Simulation summary

Task: estimate the DFT (r2SCAN) result for the boron–sodium complex (B_Si–Na_i) in Si (charge 0, C3v symmetry).
Answer: minimum B-Si bond distance at the defect in the 64-site cell with one k-point 2.071 angstrom, Na–B bond length at the defect (64-site supercell, single k-point) 2.356 angstrom and total spin magnetic moment 0 μ_B